When F at an interstitial site (Fᵢ) in molybdenum disilicide (I4/mmm) (in 1 bar HF + 1 bar H₂, provided no compound precipitates) is calculated with PBEsol on rescaled r2SCAN geometries (remark: not checked against measurements), the common logarithm of the equilibrium F-to-host atom ratio in solid solution at 100 °C is -75.8, the common logarithm of the equilibrium F-to-host atom ratio in solid solution at 400 °C is -43.9 and the common logarithm of the equilibrium F-to-host atom ratio in solid solution at 800 °C is -29.1.